Computed values

Formula & Space group & Theory & Remark & Energy of formation [eV per atom] \\
\hline
CuAl₂BiSe₂ & I-4m2 & r2SCAN & - & -0.41 \\
Ge₃Sn & P3m1 & TM & doubtful: the cell isn't fully relaxed & 0.07 \\